{"formula": "NbTa2S6", "sg": "#12", "xc": "r2SCAN+rVV10", "ρλ product along the least favorable axis [×10⁻¹⁶ Ω m²]": 162}
{"formula": "Ti4AgSe8", "sg": "#166", "xc": "r2SCAN meta-GGA", "ρλ product along the least favorable axis [×10⁻¹⁶ Ω m²]": 470, "spin polarization of the current [%]": 77}